ordered Ba₀.₂₅Ca₀.₇₅Te in Pm3̄m, no. 221; PBEsol+D3; E_form: -1.70 eV per atom
BaHN in Pnma, no. 62; HSE06; computed direct band gap: 2.473 eV
intermetallic MgZnAl in I4mm, no. 107; PBEsol; lowest Γ-point phonon frequency excluding acoustic modes (imaginary reported as negative): 137.4 cm⁻¹; ab-plane electron-phonon resistivity at 300 K: 5.169 uOhm cm; phonon-limited resistivity along the c axis at 300 K: 5.626 uOhm cm; electron-phonon mass enhancement parameter λ: 0.412; electron mean free path at 300 K: 15.49 nm
Pb₅Si₂C in Cmm2, no. 35; r2SCAN; density ρ: 8.382 g/cc; avg. NN distance rNN: 2.396 angstrom; cell parameter a: 7.091 angstrom; cell length b: 10.99 angstrom; c-axis length: 5.614 angstrom; mean first-shell distance at the Pb site: 3.041 angstrom
Sc₃Se₂Te₂ in C2/m, no. 12; HSE06 (remark: without LO-TO splitting); ω_max(Γ): 265 cm⁻¹
Cu₂CdGeSeTe₃ in Cm, no. 8; optB86b-vdW (remark: doubtful: it includes the strain energy of another functional's geometry); E_form: -0.16 eV per atom
intermetallic MgSc₂Cu in P4/mmm, no. 123; SCAN+rVV10; E_form: -0.20 eV per atom
KBaSeCl in P4/mmm, no. 123; PBEsol; computed VBM–CBM gap: 2.20 eV